| crystal | symmetry | theory | remark | theoretical band gap [eV] |
|---|---|---|---|---|
| ZnInGeAs3 | Cm | hybrid DFT (HSE06) | doubtful | 0.3 |